Calculated properties

compound  symmetry  functional  heat of formation [eV atom⁻¹]
trigonal CaMn(CO$_3$)$_2$  P-3, trigonal  r2SCAN+U  -2.09